When hafnium tin silicide (Hf6SnSi) [Pm-3] is calculated with DFT (r2SCAN), the crystal density is 12.32 g/cm³, the average nearest-neighbour interatomic distance is 2.793 angstrom, the lattice constant a is 5.474 angstrom and the average distance from the Sn site to its 12 nearest neighbors is 3.068 angstrom.